| crystal | symmetry | method | remark | result |
|---|---|---|---|---|
| LiScBr4 | P2/m | r²SCAN+rVV10 | - | minimum scandium–bromine bond distance d_min 2.60 angstrom; minimum lithium–bromine bond distance d_min 2.69 angstrom |
| YRh3As | I4mm, no. 107 | r²SCAN | metallic, and in good metals electrons carry most of the heat | Pugh's ductility index (B/G) 3.08; longitudinal wave velocity 5.14 km s⁻¹; transverse sound velocity 2.44 km s⁻¹; average acoustic velocity 2.75 km s⁻¹; Debye temperature TD 317 K; minimum lattice thermal conductivity 0.84 W m-1 K-1 |
| ZnFeSnF6 | C2, no. 5 | r²SCAN+U | - | me* 0.62 m_e |
| Hf2N2S | P-3m1, no. 164 | r²SCAN | - | shear modulus μ 88.2 GPa; tensile modulus 227 GPa; Poisson's ratio ν 0.29; mass density 9.73 g/cm^3; bulk modulus under hydrostatic loading 177 GPa; universal elastic anisotropy index 0.49 |
| ZrTiNi2Sn2 | Pm, no. 6 | r²SCAN | - | linear pressure coefficient of Eg 4.3 meV/GPa; theoretical dE_g/d ln V -0.57 eV; theoretical V(∂Eg^dir/∂V) -0.57 eV; bulk modulus under hydrostatic loading 134 GPa |
| Mg4Ga2Al | P-1, no. 2 | r²SCAN | - | minimum gallium–aluminum bond distance d_min 2.52 angstrom; minimum Ga–Ga interatomic distance 2.52 angstrom; minimum magnesium–gallium bond distance d_min 2.74 angstrom |
| Ni7GaBi2As2 | I4/mmm | r²SCAN | - | atomic volume 15.8 Å^3/atom |
| Sr2YWO6 | P21/c, no. 14 | r²SCAN+U | - | bulk elastic modulus 144 GPa |
| Hf5VN6 | C2/m | r²SCAN | - | theoretical bandgap energy 0.00 eV |
| LaY3Co2 | C2/m | r²SCAN | - | plasma frequency 1.49 eV; rms Fermi velocity ⟨v_F²⟩^(1/2) 1.77 ×10⁵ m/s; ρ·λ 41.9 ×10⁻¹⁶ Ω m²; minimum plasma frequency 1.32 eV; maximum plasma frequency 1.67 eV; resistivity scaling figure of merit ρλ for the best axis 35.6 ×10⁻¹⁶ Ω m² |
| TiMn5Co6 | Immm, no. 71 | r²SCAN | - | atomic volume 11.8 Å^3/atom |
| PdV2S4 | P-1 | r²SCAN | - | theoretical bandgap energy 0.16 eV |
| TiTaV2O6 | P1, no. 1 | r²SCAN+U | - | magnitude of ms(Ti) with SOC 0.67 μ_B; magnitude of ms(V) with SOC 2.09 μ_B |
| CoGaRhS4 | P4122, no. 91 | r²SCAN | - | electronic DOS at the Fermi energy 0.26 per eV per atom |
| CaEuBr4 | P2/m, no. 10 | r²SCAN+rVV10 shifted to the HSE06 gap | - | optical absorption edge at 1 μm⁻¹ (direct transitions only) 3.37 eV; theoretical absorption onset relative to the band gap 0.04 eV; optical absorption edge at 10 μm⁻¹ (direct transitions only) 7.67 eV; absorption coefficient at 589 nm from direct transitions 0.00 per μm; maximum theoretical PV efficiency for a 0.5-micrometer-thick absorber (direct absorption only) 1.9 % |
| calcium magnesium silicide (CaMgSi) | F-43m, no. 216 | r²SCAN shifted to the HSE06 gap | - | static refractive index n(0) 3.29; ε∞ 10.9; index of refraction at 589 nm 4.18; optical absorption edge at 1 μm⁻¹ (direct transitions only) 1.69 eV; theoretical absorption onset relative to the band gap 0.61 eV; optical absorption edge at 10 μm⁻¹ (direct transitions only) 1.80 eV |
| NH4Zn(HPO4)(H2PO4) | P21/c | r²SCAN+rVV10 | - | theoretical Eg^dir 5.32 eV |
| Na2TcF7 | C2/c, no. 15 | r²SCAN | - | atomic volume 12.9 Å^3/atom |
| ordered NiGe0.25Si0.75 | Pm, no. 6 | HSE06 | - | theoretical bandgap energy 0.00 eV |
| SrAg2PuCl8 | P-1, no. 2 | r²SCAN+U | - | E_hull 43 meV per atom; mass density 4.02 g/cm^3 |
| Mg3AgAl3Ge2 | P-62m, no. 189 | r²SCAN | - | electronic DOS at the Fermi energy 0.29 per eV per atom |
| Ge2Br3F | C2/m | r²SCAN+rVV10 | - | effective mass of electrons along the crystallographic b axis 0.31 m_e; effective electron mass at 2° to the [10−1] direction 0.98 m_e; effective electron mass at 21° to the ab-plane normal 1.4 m_e |
| MgHf | P-3m1, no. 164 | r²SCAN | - | formation energy per atom 0.04 eV/atom |
| Fr2LiTmAt6 | Fm-3m, no. 225 | HSE06 | 4f levels left out | theoretical Eg^dir 3.43 eV; theoretical band-gap energy (incl. SOC) 2.81 eV; theoretical lowest direct bandgap including spin-orbit interaction 2.81 eV |